Calculated properties

According to DFT (r2SCAN), diamond(110) with a Sc$_{3}$CoC$_{4}$ overlayer has an interfacial energy σ of 3.37 J/m².
According to DFT (r2SCAN), 4H-SiC(000$\bar{1}$) with a LaPt$_{2}$ overlayer has an interfacial energy σ of 1.02 J/m².
According to DFT (r2SCAN), LaSi2 on InGaAs2(110) has an interfacial energy σ of -0.19 J/m².
At the DFT (r2SCAN) level, SiGe(110) with a TiNi overlayer shows an interfacial energy σ of -0.16 J/m².